Calculations on AgCu3LuMg (space group R3m, #160) (on the lattice of MgScCu3Ag) with DFT-HSE06 (remark: without LO-TO splitting) yield a top zone-centre optical mode of 275 cm^-1.